Simulation summary

Mg3Al2Ge3O12 garnet; DFT (r2SCAN); formation enthalpy: -2.56 eV per atom
orthorhombic Lu2 O5 Zr1 [Cmcm]; DFT (r2SCAN); formation enthalpy: -3.79 eV per atom
hexagonal B3 Os2 [P63/mmc]; DFT (r2SCAN); mass density: 14.35 g/cc; formation energy with respect to competing phases: -9 meV atom⁻¹; energy of cohesion: 7.24 eV per atom; N(EF): 0.16 per eV per atom; vs experiment: density = 14.48 g/cm³ (hexagonal, theoretical density)
rhombohedral O12 Ra4 Ru3 Zr1 [R-3m]; DFT (r2SCAN); incompressibility: 127 GPa
hexagonal Ag1 C2 Ga1 Ti4 [P63/mmc]; DFT (r2SCAN) (remark: the magnetic order is undecided); largest atomic magnetic moment: 0.11 Bohr magnetons; magnetization: 0.06 T; absolute spin polarisation at the Fermi level: 24 %
orthorhombic Br1 O4 Sc3 [Cmcm]; DFT (r2SCAN); incompressibility: 138 GPa
B2 ZrCo [Pm-3m], (110) surface; DFT (r2SCAN) (remark: on (110), next to Co and Zr); EFS(CH4 dissociation, adjacent fragments, r²SCAN): -1.10 eV
MgZnSi2P4 [I-4]; r2SCAN+rVV10; mass density: 2.83 g/cc; formation energy with respect to competing phases: 17 meV atom⁻¹; energy of cohesion: 3.85 eV per atom
hexagonal In1 Se1 Y2 [P63/mmc]; r2SCAN+rVV10 (remark: with most of the surface rearranged); relative area of the {0001} form in the equilibrium morphology: 0.6 %
(010) perovskite CaTcO3 surface; DFT (r2SCAN); surface energy: 1.47 J/m2
(001) monoclinic Mg2 Zr1 surface [C2/m]; DFT (r2SCAN) (remark: on (001), nearest to Mg); ΔE‡_diss(H2O*, r²SCAN): 0.35 eV; r2SCAN transition-state energy for H2O dissociation: -0.223 eV
monoclinic Ge3 Ni2 O8 [C2/m]; DFT (r2SCAN); formation enthalpy: -1.56 eV per atom
hexagonal As1 Sn2 Ti6 [P-62m]; DFT (r2SCAN); formation enthalpy: -0.57 eV per atom
cubic BaSnO3 [Pm-3m]; DFT (r2SCAN); STH level depth: 0.97 eV; hole self-trapping energy: 0.23 eV
rhombohedral O12 Te1 Y6 [R-3]; DFT (r2SCAN); formation enthalpy: -3.40 eV per atom
Hf2CoP [P21/m]; DFT (r2SCAN); elongation of the Wulff shape: 1.01; flatness of the equilibrium crystal habit: 1.04; surface area fraction of the dominant form on the equilibrium crystal shape: 36 %; mean specific surface energy of the Wulff polyhedron: 1.824 J/m2; ΔEf (5 nm particle): -0.680 eV per atom; equilibrium morphology sphericity: 0.90